HISS gives MgCdSSe(110) [P4/mmm, #123] (8.2 Å thick film) (remark: doubtful: this k-mesh is coarse for a metal) an ionisation energy of 5.49 eV.

r²SCAN gives Hf substituting for Ti in TiBi4 [C2/c] (1 in 6) a N(E) within ~0.4 eV of E_F of 0.721 states/eV per atom.